{"formula": "orthorhombic In₂RhY", "sg": "Cmcm", "case": "ε_biax = -0.8% in the (100) plane", "xc": "r2SCAN", "largest Y–ligand distance in the first coordination shell [angstrom]": 3.439, "(100) out-of-plane strain [%]": 0.935}
{"formula": "orthorhombic InScY₂N₄", "sg": "Cmmm", "case": "at a pressure of 7.5 GPa", "xc": "r2SCAN", "largest Y–ligand distance in the first coordination shell [angstrom]": 2.351, "dilatation ΔV/V [%]": -3.807}
{"formula": "monoclinic Pd₃Pt₆ScY₂", "sg": "C2/m", "case": "ε_biax = +1.5% in the (010) plane", "xc": "r2SCAN", "largest Y–ligand distance in the first coordination shell [angstrom]": 2.934, "(010) out-of-plane strain [%]": -1.142}
{"formula": "orthorhombic Pb₂Y", "sg": "Cmcm", "case": "ε_biax = +0.75% in the (100) plane", "xc": "r2SCAN", "largest Y–ligand distance in the first coordination shell [angstrom]": 4.001}
{"formula": "monoclinic ScYO₄", "sg": "Cm", "case": "ε_biax = -1% in the (010) plane", "xc": "r2SCAN", "largest Y–ligand distance in the first coordination shell [angstrom]": 2.368, "(010) out-of-plane strain [%]": 1.178}
{"formula": "orthorhombic Y₂SSe₂", "sg": "Immm", "case": "ε_biax = +1.5% in the (100) plane", "xc": "r2SCAN", "largest Y–ligand distance in the first coordination shell [angstrom]": 2.898, "(100) out-of-plane strain [%]": -0.495}
{"formula": "Y3Zn2CdIn6", "sg": "C2/m", "case": "-1% uniaxial strain along [010]", "xc": "r2SCAN", "largest Y–ligand distance in the first coordination shell [angstrom]": 3.229, "average strain perpendicular to the loading direction [%]": 0.216}
{"formula": "orthorhombic MoYO₃", "sg": "Pnma", "xc": "HSE06", "remark": "not the ground state", "largest Y–ligand distance in the first coordination shell [angstrom]": 2.820}
{"formula": "YAP (AlYO₃)", "case": "ε_biax = -1.6% in the (001) plane", "xc": "r2SCAN", "largest Y–ligand distance in the first coordination shell [angstrom]": 2.564, "(001) out-of-plane strain [%]": 1.143}
{"formula": "monoclinic YAcNa₂S₄", "sg": "P2/m", "case": "at a pressure of 6 GPa", "xc": "HSE06", "largest Y–ligand distance in the first coordination shell [angstrom]": 2.748, "dilatation ΔV/V [%]": -10.93}
{"formula": "YLuO3", "sg": "Pnma", "case": "+1.5% biaxial strain in the (001) plane", "xc": "r2SCAN", "largest Y–ligand distance in the first coordination shell [angstrom]": 2.598, "(001) out-of-plane strain [%]": -1.225}
{"formula": "orthorhombic Y₄Se₃SCl₄", "sg": "Fmm2", "xc": "r2SCAN+D3(BJ)", "largest Y–ligand distance in the first coordination shell [angstrom]": 2.864}
{"formula": "monoclinic GaIn₂Y₆P₃", "sg": "C2/m", "case": "ε_biax = -0.5% in the (010) plane", "xc": "r2SCAN", "largest Y–ligand distance in the first coordination shell [angstrom]": 3.192, "(010) out-of-plane strain [%]": 0.343}
{"formula": "orthorhombic YGe₃", "sg": "Cmcm", "xc": "PBEsol", "largest Y–ligand distance in the first coordination shell [angstrom]": 3.214}
{"formula": "thortveitite-type Y₂Si₂O₇", "case": "ε_biax = +2% in the (001) plane", "xc": "r2SCAN", "largest Y–ligand distance in the first coordination shell [angstrom]": 2.351, "(001) out-of-plane strain [%]": -2.282}
{"formula": "orthorhombic InScYN₃", "sg": "Imm2", "case": "ε_biax = -1.5% in the (001) plane", "xc": "r2SCAN", "largest Y–ligand distance in the first coordination shell [angstrom]": 2.387, "(001) out-of-plane strain [%]": 0.911}
{"formula": "monoclinic Y₂Se₃", "sg": "C2/m", "case": "ε_biax = +3% in the (001) plane", "xc": "HSE06", "largest Y–ligand distance in the first coordination shell [angstrom]": 2.995, "(001) out-of-plane strain [%]": -2.160}
{"formula": "orthorhombic CuIr₂Y₂", "sg": "Immm", "xc": "r2SCAN", "largest Y–ligand distance in the first coordination shell [angstrom]": 3.601}
{"formula": "YNiB2", "sg": "Amm2", "case": "+1.5% uniaxial strain along [100]", "xc": "r2SCAN", "largest Y–ligand distance in the first coordination shell [angstrom]": 3.150, "average strain perpendicular to the loading direction [%]": -0.247}